r2SCAN-D4/SMD//B3LYP-D4 with no outer waters gives the aqueous conversion of [Pt(SO4)2(H2O)2]²⁻ (square planar, singlet, ligand bound by 2 sulfuryl O) to [Pt(SO4)2(H2O)]²⁻ (square planar, singlet, ligand bound by 3 sulfuryl O) (balanced by liquid water; ligand, in any protonation state: sulfate) (remark: not checked against measurements) a change in standard Gibbs free energy at 25 °C of 7.8 kJ mol⁻¹. r2SCAN predicts that Be_i in hexagonal WC [P-6m2, #187] (remark: not checked against measurements) has a solution energy of Be relative to bulk Be of 0.67 eV. PBE0-D3(BJ)/SMD//B3LYP-D4 gives Ta-N scission by HCl at an oxidized Ta nitride surface (aqueous, cluster model TaO(OH)2-NHTaO(OH)2) (3 further explicit waters, etchant at 1 mol/L, its parts already together, a path on which the metal first binds the new group) (remark: this method missed its lab check; the metal has fewer neighbors than in many solids, so may react far more easily than its film; the metal may hold too few waters; ωB97M-V's barriers on metals are below measured ones; forms with a further bridge, which can be much lower, were left out) an overall free-energy barrier ΔG‡ (25 °C, largest climb from the reactants or any earlier minimum) of 43.0 kJ mol⁻¹ and a log10 of the reaction rate per bond in 1/s from the Eyring equation at 25 °C with the preassociated etchant complex at 1 M of 5.3. RPBE//rev-vdW-DF2 gives the reaction Ni(CH2CHCH2)(Cp)* → Ni(CH2CHCH2)* + (Cp)* on Al-terminated Ni2Al3(10-11) (remark: DFT didn't follow the whole path) an E_TS − E_IS, with the adsorbed reactant as initial state of 1.00 eV and an E_a,app (from the gas-phase reactant) of 0.63 eV.